{"compound": "orthorhombic ordered Ba₀.₅Sr₀.₅ZrO₃", "space_group": "Amm2, orthorhombic", "system": "+1% uniaxial deformation along [001]", "method": "SevenNet-l3i5 (machine-learned potential)", "energy relative to the unstrained structure [meV/atom]": 0.820, "σ_uniaxial (tensile > 0) [GPa]": 1.732}